DFT results

magnesia, Pd_Mg, charge -1, spin 1/2, about D4h symmetry, nucleus: Mg with 6 O at 1.99 to 2.12 Å, 4.23 Å from the atom with the most spin, mean of 4 alike by DD-PBE0 on HSE06 geometries (remark: the isotropic part lacks core polarization) → ²⁵Mg isotropic hyperfine coupling constant -2.78 MHz, ²⁵Mg axial hyperfine parameter b (A∥ = a + 2b) -0.28 MHz
theta-aluminum oxide, Mg_Al–Mg_Al complex, charge +1, spin 3/2, on the Al site with 4 O at a mean 1.77 Å and the Al site with 6 O at a mean 1.93 Å, about C1 symmetry, nucleus: Mg with 4 O at 1.85 to 1.93 Å, part of the defect, 1.91 Å from the atom with the most spin by r²SCAN on HSE06 geometries (remark: the isotropic part lacks core polarization) → ²⁵Mg isotropic hyperfine coupling constant 2.83 MHz, ²⁵Mg axial hyperfine parameter b (A∥ = a + 2b) -0.06 MHz